Computed values

At the HSE06 with spin-orbit coupling, on the junction's k-mesh level, InCuGeSe4 [I-4] shows a computed junction material's electronic gap including spin–orbit effects of 1.63 eV.

At the HSE06 with spin-orbit coupling, on the junction's k-mesh level, chalcopyrite-type ZGP shows a computed junction material's electronic gap including spin–orbit effects of 1.86 eV.

According to HSE06 with spin-orbit coupling, on the junction's k-mesh, Mg2Cu3SbO6 [R-3c] has a computed junction material's electronic gap including spin–orbit effects of 2.50 eV.

At the HSE06 with spin-orbit coupling, on the junction's k-mesh level, wurtzite lithium bromide shows a computed junction material's electronic gap including spin–orbit effects of 5.99 eV.

At the HSE06 with spin-orbit coupling, on the junction's k-mesh level, tetragonal SiS2 [I-42d] shows a computed junction material's electronic gap including spin–orbit effects of 4.20 eV.

According to HSE06 with spin-orbit coupling, on the junction's k-mesh, InAgGeSe4 [I-4] has a computed junction material's electronic gap including spin–orbit effects of 1.76 eV.

At the HSE06 with spin-orbit coupling, on the junction's k-mesh level, rhombohedral cadmium titanium oxide shows a computed junction material's electronic gap including spin–orbit effects of 4.65 eV.

According to HSE06 with spin-orbit coupling, on the junction's k-mesh, SnSrTeO6 [P312] has a computed junction material's electronic gap including spin–orbit effects of 4.59 eV.